Simulation summary

Task: estimate the GGA-PBE result for La4 N2 S3 (space group C2/m, monoclinic).
Answer: calculated density 4.94 g/cm3, energy relative to competing phases -50 meV/atom and E_coh 6.00 eV per atom

Q: What does r2SCAN+rVV10 give for Hg2 Mo1 P2 S2 (space group P3m1, trigonal)?
A: The calculated density is 7.04 g/cm3, the energy relative to competing phases is 33 meV/atom, the E_coh is 3.36 eV per atom and the total DOS at the Fermi energy is 0.00 per eV per atom.

Q: What does r2SCAN+rVV10 give for Cs1 I4 Tl2 (space group I4/mmm, tetragonal)?
A: The calculated density is 5.43 g/cm3, the energy relative to competing phases is 35 meV/atom and the E_coh is 2.52 eV per atom.

Experimentally, Mo1 O3 (molybdite, Pnma) has a density of 4.71 g/cm³ (299 K, X-ray density). Experimentally, Mo1 O3 (rhombic, Pnma) has a cohesive energy of 5.5367 eV per atom (0 K).
Q: What does r2SCAN+rVV10 give for Mo1 O3 (space group Cmcm, orthorhombic) (spin-restricted)?
A: The calculated density is 4.23 g/cm3 and the E_coh is 5.71 eV per atom.